formula & space group & case & method & calculated band-gap energy [eV] \\
\hline
CdMgSe$_2$ & P3m1 & +2.4% shear strain between [11-20] and [1-100] & LAK & 2.09 \\
Nb$_2$In & Cmcm & - & DFT-HSE06 & 0.00 \\